First-principles data

At the HSE06 level, Mg on Al's site next to Sr on La's site in rhombohedral LaAlO3 (R-3c) (remark: a level of Mg_Al–Sr_La may be missing; shallow levels aren't counted) shows a lowest stable charge of -2 e.